Calculated properties

Q: What does r2SCAN meta-GGA give for dilute-limit Cu incorporation in Ti₉C₈ in R-3, No. 148?
A: The relaxation volume of the Cu solute is 8.9 Å³ and the ΔH_sol(saturation) − ΔH_sol(elemental reference) is 0.00 eV.